Crystal & Space group & System & Theory & Remark & mh* (harmonic average over directions) [m₀] \\
\hline
aluminium nitride & F-43m, cubic & external pressure of 12 GPa & LDA & doubtful & 0.719 \\
C₅H₄P₂O₃Te₂ & P-1, triclinic & - & rVV10 & doubtful & 1.248 \\
C₄H₁₀Cl₂N₁₀Zn & C2/c, monoclinic & external pressure of 4 GPa & rVV10 & doubtful & 5.459 \\
Mo2O2ICl7 & P1 & -0.75% biaxial strain in the (100) plane & rev-vdW-DF2 & doubtful & 2.023 \\